formula & space group & system & functional & remark & result \\
\hline
an adlayer of atomic H on Al-terminated Ni2Al3(10-11) & - & 1.21 nm² cell & rev-vdW-DF2 & - & surface work function at 12.4 adsorbates/nm² 4.40 eV; mean net charge per adsorbate from Bader analysis, coverage 12.4 per nm² -0.81 e \\
added Ge atom in a-W$_2$C & - & optimized from starting points in the largest free-volume pockets, avg. over sites & r2SCAN & this method missed its lab check; a learned potential made the glass; an estimate, as the glass settled further at some sites; single hops understate the barrier to diffusion & solution energy at the easiest hop's saddle against bulk Ge 3.44 eV \\
gas-phase abstraction Cu(P(CH3)3)(acac) + CH3 → Cu(P(CH2)(CH3)2)(acac) + CH4 & - & acac: acetylacetonate & transition-state theory with Eckart tunneling on ωB97M-V//ωB97X-D3(BJ) & not checked against measurements & high-pressure-limit log₁₀(reaction efficiency per collision) at 100 °C -9.9; high-pressure-limit log₁₀(reaction efficiency per collision) at 200 °C -9.0; high-pressure-limit log₁₀(reaction efficiency per collision) at 300 °C -8.3; high-pressure-limit log₁₀(reaction efficiency per collision) at 400 °C -7.7 \\
reaction HCOOH* → HCO* + OH* on Ru(0001) precovered with 1.3 hfac per nm² & - & 1.59 nm² cell, hfac: hexafluoroacetylacetonate & harmonic transition-state theory on rev-vdW-DF2 & this method missed its lab check on clean surfaces' barriers; any barrier to entering the layer is left out & log10 of the reactive uptake coefficient at 300 °C, excluding site blocking by the layer 0.0 \\
Au & Fm-3m & Zr on Au's site at the 1/2⟨110⟩ 60° dislocation, Burgers vector 1/2⟨110⟩, line along ⟨110⟩, glide plane (111), one defect per 8.7 Å of line & PBEsol & - & Zr nearest-neighbour distance in bulk 2.87 Å; Löwdin atomic charge on Zr (bulk) -0.11 e \\
C54-TiSi$_2$(111) surface step SiHCl$_3$(a) → SiCl$_3$(a) + H(a) (Si-terminated, 1.7 C$_6$H$_6$/nm² preadsorbed) & - & 1.82 nm² surface supercell & optB88-vdW//rev-vdW-DF2 & the same calculation in rev-vdW-DF2 missed its lab check on clean surfaces' barriers; an adsorbed state may be short-lived; no saddle, as the path falls straight to the products & peak energy of the proposed reaction pathway with respect to the adsorbed reactant 0.04 eV \\
gaseous SnF2(NH2) & - & name: amidodifluorotin & G0W0@ωB97X-D3(BJ)//ωB97X-D3(BJ) & not checked against measurements & electron binding energy of occupied level 13, numbered downward from the highest with degenerate levels taken together 17.7 eV; electron binding energy of occupied level 14, numbered downward from the highest with degenerate levels taken together 27.0 eV; electron binding energy of occupied level 15, numbered downward from the highest with degenerate levels taken together 27.6 eV; electron binding energy of occupied level 16, numbered downward from the highest with degenerate levels taken together 35.1 eV \\
amorphous 4:1:1 indium-gallium-zinc oxide & - & In atom (bonded to 5 O; to 6 O without the defect; 2.55 Å from the defect) at an O vacancy with one H 2.6 Å away (charge -1; as H on metal; the missing O was bonded to 3 In and 1 Zn; the metals nearest to the vacant site are Ga at 1.7 Å, In at 1.7 Å, In at 2.5 Å, In at 2.9 Å and Zn at 3.2 Å) & LAK on r²SCAN geometries & such values missed their lab check, which had only other elements; a learned potential made the glass; metals trap two of the electrons, and in HSE06 such forms are almost never as stable as charge +1 & C_Q(¹¹⁵In) 397 MHz \\
the reaction Ir(CH2CHCH2)3* + H* → Ir(CH2CHCH2)2* + CH3CHCH2* on Ir(100) & - & - & optB88-vdW//rev-vdW-DF2 & the same calculation in rev-vdW-DF2 missed its lab check; only an estimate, as no saddle converged & activation barrier from reactants adsorbed at infinite separation 0.32 eV \\
InSb (F-43m) with C on 3.12% of the In sites (4.5×10²⁰ cm⁻³) & - & periodic array of neutral dopants, at the undoped r2SCAN+rVV10 lattice & r2SCAN & not checked against measurements & mean normal strain (ε$_{xx}$ + ε$_{yy}$ + ε$_{zz}$)/3 on freeing the cell -0.581 %; linear lattice dilation per unit dopant density -12.89 Å3; calculated energy gap change attributable purely to doping-induced lattice strain 0.106 eV \\
sphalerite-type Zn$_{0.67}$Mg$_{0.33}$O with Be occupying 4.17% of the cation sublattice & - & zero pressure, one Zn$_{30}$Mg$_{16}$Be$_2$O$_{48}$ SQS & PBEsol & not checked against measurements & relative energy (wurtzite phase = 0) 21.0 meV per formula unit \\
amorphous In-Zn oxide (In:Zn = 1:5) & - & O atom (bonded to 1 In and 2 Zn; 1.76 Å from the defect) at interstitial H (charge +1; as a hydroxyl; nearest metals Zn at 2.2 Å, Zn at 2.4 Å, Zn at 2.4 Å, Zn at 2.7 Å and In at 2.7 Å) & HSE06 on r²SCAN geometries & such values missed their lab check; a learned potential made the glass; includes a lasting rearrangement of the glass & ¹⁷O quadrupolar coupling constant C_Q 4.05 MHz \\
layered hexagonal Al$_{0.75}$Sc$_{0.25}$N co-doped with 4.17 cat% Mg and 4.17 cat% Zr, held flat & - & zero pressure, one Al$_{32}$Sc$_{12}$Zr$_2$Mg$_2$N$_{48}$ SQS & PBEsol & not checked against measurements & relative energy (wurtzite phase = 0) 48.5 meV per formula unit \\
gaseous SiMe(OEt)3 & - & name: triethoxy(methyl)silane & binary-encounter-Bethe (BEB) theory on G0W0 levels//ωB97X-D3(BJ) & not checked against measurements & peak position of the electron-impact ionization cross section 78 eV \\
β-Ga2O3 & C2/m & Li on Ga's site next to Ti on Ga's site, charge +2, spin 3/2, on the Ga site with 4 O at a mean 1.84 Å and the Ga site with 6 O at a mean 2.00 Å, about Cs symmetry, nucleus: Ga with 6 O at 1.93 to 2.05 Å, 2.03 Å from the atom with the most spin, mean of 2 alike & PBEsol on HSE06 geometries & the ground state is unsure; the isotropic part lacks core polarization & gallium-69 contact hyperfine constant -24.6 MHz; ⁶⁹Ga anisotropic hyperfine parameter b (A∥ = a + 2b) -0.26 MHz \\
Si–N bond cleavage in Si(CH$_3$)(NH$_2$)$_2$-NHSiH$_3$ (a cluster model of SiCN) by H$_2$F$_3$⁻ in aqueous solution & - & plus 3 explicit H2O, etchant conc. 1 M, proceeding associatively & LC-ωPBE-D3(BJ)/SMD//B3LYP-D4 & this method missed its lab check & G(INT3, adduct) − G(separated reactants) at 25 °C -46.9 kJ mol⁻¹; free energy of the adduct INT4 relative to the isolated reactants at 25 °C -22.0 kJ mol⁻¹; Gibbs free energy of TS5 (H transfer) relative to the separated reactants at 25 °C -22.6 kJ mol⁻¹; ΔG of the fifth intermediate (adduct) vs. separated reactants at 25 °C -21.8 kJ mol⁻¹; free-energy change at 25 °C on going from the separated reactants to the sixth transition state (cleavage of the Si-N bond) -11.4 kJ mol⁻¹; ΔG of the product complex vs. separated reactants (25 °C) -63.3 kJ mol⁻¹ \\
hydroxylated α-cristobalite SiO$_2$(101) with 4.9 single silanols per nm² & - & reaction O-Co(iPr-amd)* + H2O → O-Co(OH)* + HiPr-amd (co-reactant's ligand exchange; following O-H* + Co(iPr-amd)2 → O-Co(iPr-amd)* + HiPr-amd; the grafted Co is bonded to one O and one OH of the surface; iPr-amd = N,N'-diisopropylacetamidinato), surface cell area 1.63 nm² & transition-state theory on rev-vdW-DF2//r²SCAN+rVV10 & r2SCAN+rVV10 missed its lab check on barriers; a lower path may exist; the products lie above the transition state; the reference surface isn't in its lowest form; the reference surface relaxed to a lower form & base-10 logarithm of the rate constant (s⁻¹) at 100 °C, with the adsorbed state as the initial state 9.8; base-10 logarithm of the rate constant (s⁻¹) at 200 °C, with the adsorbed state as the initial state 10.4; base-10 logarithm of the rate constant (s⁻¹) at 300 °C, with the adsorbed state as the initial state 10.9; base-10 logarithm of the rate constant (s⁻¹) at 400 °C, with the adsorbed state as the initial state 11.1 \\
wet-etch step in which HF in water breaks the Ga-P bond of the GaP cluster model Ga(OH)$_2$(H$_2$O)-PH$_2$ & - & direct reaction in 1 M etchant without forming an adduct, 3 extra explicit solvent waters & ωB97M-V/C-PCM//B3LYP-D4 & this method missed its lab check; the metal has fewer neighbors than in many solids, so may react far more easily than its film; the metal may hold too few waters; ωB97M-V's barriers on metals are below measured ones & effective activation Gibbs energy at 25 °C (maximum rise above the lowest preceding minimum, reactants and off-path minima included) 84.7 kJ mol⁻¹; log10 of the pseudo-first-order Eyring rate constant per bond in s⁻¹ at 25 °C and 1 mol/L etchant -2.0 \\
Ru(Me-amd) adsorbed on Al/Ru-terminated RuAl(110) & - & Me-amd: N,N'-dimethylacetamidinate & r²SCAN+rVV10//rev-vdW-DF2 & the same calculation in rev-vdW-DF2 missed its lab check; the slab's lower magnetic state isn't used & ΔE$_f$ [Ru(s), CH$_4$(g), NH$_3$(g), H$_2$(g) reference] 4.64 eV \\
bare GaN(10-10) following chlorine adsorption, 8.1 × 10¹⁴ cm⁻² Cl added & - & reaction 1/2 Cl2(g) → Cl(surface), surface unit cell of 0.99 nm² & r²SCAN+rVV10 & not checked against measurements; a rebuilt layer, which a real surface needn't reach & mean ΔE$_{rxn}$ from zero up to this coverage -1.68 eV; average reaction energy from 6.1 per nm² to this coverage -1.82 eV \\
free-standing (-111) slab of monoclinic (P21/c) Hf$_{0.5}$Zr$_{0.5}$O$_2$ with 6 cation layers & - & Hf–Zr plane-alternated film, bare, 2 Ga_Hf and 1 V_O per cell of area 44 Å², dopants in the middle layers & LDA on r²SCAN+rVV10 geometries & not checked against measurements & Ga solution energy with β-Ga$_2$O$_3$ as the Ga source and monoclinic HfO$_2$ as the sink 1.309 eV per Ga; absolute difference in vacuum-level step between the doped and undoped films 0.11 eV \\
gas-phase ligand exchange TaCp(CO)4 + Al(CH3)3 → Ta(CH3)(CO)4 + Al(CH3)2Cp & - & - & r²SCAN-D4//ωB97X-D3(BJ) & not checked against measurements & ΔH$_r$(T = 298 K) 212.6 kJ mol⁻¹ \\
clean Mo(110) & - & surface Mo atom (bonded to 10 Mo, and to O of the adsorbate; 0.1 Å above the adsorbate-free surface's top heavy atom; one of 2 alike) beside intact adsorbed Cr(CO)6, coverage = 0.89/nm2 & r²SCAN+rVV10 & - & shortest Mo-Mo bond distance 2.65 Å; Mo-Mo bond length (max) 3.25 Å; r(Mo_surf–O_ads) 2.27 Å \\
anatase TiO2 with 1 Pb for Ti and 2 Ta for Ti in 16 formula units & - & lowest arrangement found, stress-free, space group P1, the ideal anatase cell's axes a ≤ b, single domain at 0 K and fixed strain & PBEsol & the same calculation in r2SCAN+rVV10 missed its lab check; the cell is polar, so this may be a frozen ferroelectric's response & mean static dielectric constant ε$_0$ 39.1; zero-frequency relative permittivity along a 42.0; static permittivity in the b direction 51.4; ε$_c$(0) 23.8 \\
hydroxylated (-111) surface of monoclinic HfO$_2$ with 2.3 terminal and 2.3 bridging OH groups per nm² & - & W atom (bonded to 6 Cl, and to O of the surface) of intact adsorbed WCl6, coverage = 0.76/nm2 & r²SCAN on r²SCAN+rVV10 geometries & at best metastable, as a reacted form is lower; a bond of the surface opens; less sure, as electrons probably drifted into a level that the hole pulls down & atoms-in-molecules (AIM) charge on W with the core vacancy present and its charge counted 2.14 e; Bader electrons gained by the adsorbate upon core-hole creation (overestimates the charge transfer) 0.45 \\
interstitial O near the a-HfO$_2$/a-Al$_2$O$_3$ interface & - & interface 1, 1.7 Å into a-Al$_2$O$_3$, charge +2: bonded to 2 Al + 1 Hf, charge -2: bonded to 3 Al, E$_F$ at VBM of a-HfO$_2$, against gas-phase O$_2$ molecules & HISS & one site in one model; the defect moves or rebonds away from this site; its depth differs with its charge; not checked against measurements & defect formation energy in charge state +1 -0.83 eV \\
W(NtBu)2(NMe2)2 adsorbed on bare Cu2O(111) & - & 0.81 intact molecules per nm² & HSE06-D3//r²SCAN+rVV10 & not checked against measurements & adsorption energy, negative when adsorption is favourable -3.73 eV \\
cubic Y$_2$O$_3$ & - & Ge-on-Y substitution (GeY), Y site with 6 O ligands, mean bond length 2.28 Å, net spin moment 0 μB when the charge is +1 and 1 μB when it is 0 & DD-r²SCAN & one charge is never the lowest (negative U); other motions may carry the capture; the carrier changes its orbital on the way; one vibration describes it poorly; the host also self-traps holes; from an extrapolated curve; such barriers missed their lab check, and real ones can be far lower & Marcus barrier for hole capture in charge state 0 0.73 eV \\
4H-SiC & P63mc & Mo on Si's site, 4H polytype, quasi-cubic (k) Si site, charge +1, 1 unpaired electron & r2SCAN & rough, as its electronic state depends on the k-points & smallest eigenvalue of the on-site force-constant matrix of Mo 20.9 eV/Å²; on-site IFC of Mo (intermediate axis) 25.3 eV/Å²; largest eigenvalue of the on-site force-constant matrix of Mo 34.5 eV/Å² \\
monoclinic ZrO$_2$ & - & interstitial N atom (N$_\text{i}$), overall spin moment 1 μB when the defect charge is 0, 0 μB when it is -1, metastable arrangement when it is 0 & HSE06 & one charge is never the lowest (negative U) & total mass-weighted distortion ΔQ (0/-1) 3.18 amu^½ Å; maximum ionic displacement between the 0 and -1 charge states 0.36 Å \\
single Ni atom adsorbed on free-standing puckered SnSe monolayer & - & - & HSE06 & - & upper limit of the stable charge-state range 1 e; most negative thermodynamically stable charge -1 e \\
polar o-ZrO$_2$ with 12.5% of the cations replaced by Ce & - & (111) film, +2% biaxial strain, Zr$_{28}$Ce$_4$O$_{64}$ SQS cell, homogeneous polarization switching with polar and spacer layers interchanged & HSE06 on r²SCAN+rVV10 geometries & - & calculated E$_g$ (at the transition state) 4.0 eV \\